We ran PBEsol on KNa2Au3SbP [R3m] (+1.6% biaxial strain in the (0001) plane) and found that its volume is 24.8 Å³ per atom.
When delafossite InCuO$_2$ [R$\bar{3}$m, no. 166] (+2.4% [0001]/[1$\bar{1}$00] shear strain) is calculated with WC, the energy relative to the unstrained cell is 0.345 meV/atom and the shear stress is 0.328 GPa.
We ran r2SCAN on CaK$_2$Cl$_4$ [C2/m, no. 12] (under biaxial strain of -1% in the (010) plane) (remark: without LO-TO splitting) and found that its highest zone-center phonon frequency is 260 cm⁻¹.
When NiLiMg$_2$ [P4/mmm, no. 123] is calculated with PET-OMat-S (machine-learned potential) (remark: without LO-TO splitting), the highest zone-center phonon frequency is 411 cm⁻¹.
When Li2TeIBr5 [Cm] (-2% uniaxial strain along [100]) is calculated with r²SCAN+D3(BJ), the energy relative to the unstrained cell is 1.331 meV/atom and the uniaxial stress, positive in tension is -0.744 GPa.
We ran r²SCAN+SOC on MoTa$_8$W$_3$ [Immm, no. 71] (under 16 GPa pressure) and found that its computed band gap is 0.00 eV.
We ran vdW-DF3-opt1 on PbTa$_2$ [I4/mmm, no. 139] and found that its formation energy is 0.28 eV per atom.
We ran r2SCAN on P2OSeS [P1] (constrained to the As2OSeS lattice) (remark: without LO-TO splitting) and found that its highest zone-center phonon frequency is 870 cm⁻¹.
When CV$_2$ [P$\bar{3}$m1, no. 164] (-1.2% uniaxial deformation along [11$\bar{2}$0]) is calculated with HSE06 (remark: without LO-TO splitting), the highest zone-center phonon frequency is 724 cm⁻¹.
When SnAl$_3$Ba$_2$ [Pmm2, no. 25] (lattice parameters set to Ba$_2$Ga$_3$Sn values) is calculated with PBEsol+D3(BJ), the computed band gap is 0.00 eV.
When Si0.5Ge0.5 (alloy, amorphous) is measured, the optical gap is 1.43 eV (film, hydrogenated a-Si,Ge:H, about 50 at.% Ge, magnetron sputtered, Tauc plot). We ran HSE06 on SiGe [R3, no. 146] (under 7.5 GPa pressure) and found that its computed band gap is 0.00 eV.
When GaGe2Sb [I-42d] (at 1.5 GPa) is calculated with r2SCAN, the lattice constant a is 5.870 Å, the lattice constant c is 11.79 Å, the density is 5.506 g/cm³, the mean distance to the nearest neighbour is 2.499 Å, the shortest distance from Sb to its first shell of neighbours is 2.650 Å and the longest distance from Sb to its first shell of neighbours is 2.650 Å.
We ran r2SCAN on GeSi$_3$ [P3m1, no. 156] (under biaxial strain of +1.2% in the (0001) plane) and found that its strain normal to the (0001) plane is -0.325 %.
We ran r2SCAN on WHfS$_2$Te$_2$ [P3m1, no. 156] (remark: doubtful: it includes the strain energy of another functional's geometry) and found that its formation energy is -0.72 eV per atom.
We ran HSE06 on Rh$_2$TiGe [I4/mmm, no. 139] and found that its density of states within about 0.4 eV of the Fermi level is 0.191 states/eV per atom and its highest zone-centre vibration of the computed cell is 324.0 cm⁻¹.
We ran N12 on half-Heusler RuZrTe (under uniaxial strain of +2.4% in the [111] direction, other dimensions fixed) and found that its computed smallest direct gap is 1.031 eV.